Co5PtCu in I4mm, No. 107 / DFT-r2SCAN / magnetic moment 1.4 μB per atom
Zn4Cd6SeSTe8 in P1, No. 1, +1% biaxial strain parallel to (001), zero out-of-plane strain / DFT-PBEsol / electron effective mass 0.06 electron masses
Ag3ClI2 in Imm2, No. 44 / MACE-MPA-0 (machine-learned potential) / shear modulus (Hill average) 5.81 GPa / Young's modulus (Hill average) 16.23 GPa / Poisson's ratio (Hill average) 0.398 / longitudinal speed of sound in a polycrystal 2.608 km/s / transverse speed of sound in a polycrystal 1.073 km/s / elastic Debye temperature 112.0 K
C28H16S2 in P2_1/c, No. 14, under an applied pressure of 1.5 GPa / HSE06+D3(BJ) (remark: without LO-TO splitting) / highest zone-center phonon 3308 cm⁻¹
Ti3Mo2 in R-3m, No. 166 / SOGGA11 / formation energy -0.1 eV per atom
Hf6AlGaN2 in Amm2, No. 38 / DFT-PBEsol / formation energy -1.1 eV per atom
Mg2Al3GaTe8 in C2 / DFT-PBEsol / hole mass (harmonic mean over directions) 0.344 m_e
Au2SnSb2 in R-3m, No. 166, (0001) in-plane biaxial strain of -3% / MACE-MPA-0 (machine-learned potential) / volume 25 Å³ per atom